Simulation summary

According to DFT-HSE06, ordered PdSe1.5S0.5 in P-1 has a calculated smallest direct gap of 1.35 eV.
At the r²SCAN+rVV10 level, the nickel rhodium telluride NiRhTe4 in C2/m shows a calculated band-gap energy of 0.00 eV.
According to r²SCAN+rVV10, NiPt(CN)6 in Fm-3m has a modulus of rigidity of 19 GPa and a Young modulus of 51 GPa.
At the r²SCAN+rVV10 level, the titanium chloride TiCl3 in Immm shows a total magnetic moment per atom of 0.00 Bohr magnetons per atom.
At the r²SCAN+rVV10 level, the sodium indium phosphide NaInP2 in P21 shows a total magnetic moment per atom of 0.00 Bohr magnetons per atom.
According to r²SCAN+rVV10, the lithium magnesium indium telluride LiMg2InTe4 in Pmn21 has a D_calc of 4.26 g/cm³, an energy relative to competing phases of 5 meV atom⁻¹ and an atomization energy per atom of 3.12 eV atom⁻¹.
At the DFT-r2SCAN level, CdI2-type VCl2 in P-3m1 shows a total magnetic moment per atom of 0.00 Bohr magnetons per atom.
According to r²SCAN+rVV10, EuCO3 in R3m has a volume per atom of 12.3 Å3/atom.
According to DFT-PBE, the sodium cobalt oxide Na2CoO3 in Cmc21 has a calculated smallest direct gap of 0.53 eV.
According to r²SCAN+rVV10, RbTlTe in P31m has a modulus of rigidity of 6 GPa and a Young modulus of 15 GPa.
At the DFT-PBE level, the iron cobalt silicide Fe3Co2Si3 in P63/mcm shows a heat of formation of -0.42 eV atom⁻¹.
According to r²SCAN+rVV10, Eu(OH)2Br in P21/m has a volume per atom of 12.9 Å3/atom.
At the DFT-r2SCAN level, EuCu2 in Imma shows a D_calc of 8.09 g/cm³, an energy relative to competing phases of 2 meV atom⁻¹, an atomization energy per atom of 3.43 eV atom⁻¹ and a total density of states (TDOS) at E_F of 0.52 per eV per atom.
According to DFT-HSE06, the cesium copper tin selenide Cs2Cu2SnSe4 in C222 has a calculated band-gap energy of 1.85 eV.
According to PBEsol+DMFT at 600 K with a fixed double counting, the iron cobalt boride Fe3CoB8 in Pm (double counting: fixed, kelvin: 600) has a magnetic-ion contribution to the states at the poorer edge of the DMFT gap (0 if there is no gap or a wide band sets it) of 0.0 %.
At the r²SCAN+U level, BaSrCo2O4 in I-4 shows a D_calc of 5.65 g/cm³.
At the DFT-PBE level, the rubidium lithium tungsten oxide RbLiWO4 in P63 shows a D_calc of 4.18 g/cm³, an energy relative to competing phases of -36 meV atom⁻¹ and an atomization energy per atom of 5.59 eV atom⁻¹.
At the DFT-PBEsol level, intermetallic Mo2Cr4Mn5 in R-3m shows a calculated band-gap energy of 0.00 eV.
According to r²SCAN+U fit to orders, mean field, Na2Ni3O6 in C2/m (transition: Néel) has a mean-field Néel temperature T_N from energy mapping of 33 K.
At the r²SCAN+U level, the actinium nickel manganese oxide Ac2NiMnO6 in I4/mmm shows a volume per atom of 12.1 Å3/atom.
At the r²SCAN+rVV10 level, BeMnI in P-3m1 shows a D_calc of 5.22 g/cm³, an energy relative to competing phases of 390 meV atom⁻¹, an atomization energy per atom of 3.07 eV atom⁻¹ and a total density of states (TDOS) at E_F of 0.41 per eV per atom.
At the r²SCANh level, CdSO4 in Cmcm shows a calculated band-gap energy of 4.81 eV.
At the DFT-r2SCAN level, LiMgAgSn in F-43m shows a volume per atom of 18.7 Å3/atom.
At the DFT-r2SCAN level, the indium actinium telluride InAcTe2 in Fm-3m shows a total magnetic moment per atom of 0.00 Bohr magnetons per atom.